* HCrO2 (Cc), neutral Cr vacancy, 32-atom cell: MS-PBEl (remark: doubtful: the moment doesn't fit the electron count, so bands are partly filled on this k-mesh) net spin moment of the cell 1.84 μB, largest spin moment on one atom 2.692 μB
* ordered Cd₀.₆Zn₀.₄Te (I4̄m2): DFT (PBEsol) mean electron effective mass 0.07 m_e
* MgY₂AlN (P4/mmm), C_{N} center, 1 out of 8: HSE06 hybrid DFT substitution energy 2.60 eV
* PoSe₃ (Im3̄m): PBEsol+SOC (remark: doubtful: it includes the strain energy of another functional's geometry) energy of mixing from Po and Se in the Pm-3m structure -2.986 meV/atom